Crystal	Symmetry	Method	Result
tungsten thiotetrachloride	P-1, #2	r2SCAN+U+rVV10	mean Bader basin volume (W) 12.1 Å³; mean Bader basin volume (S) 28.7 Å³; mean Bader basin volume (Cl) 28.2 Å³
Ta5W4Mn	P4/mmm, #123	DFT-r2SCAN	permittivity at 633 nm (ε1) -1.3; permittivity at 633 nm (ε2) 18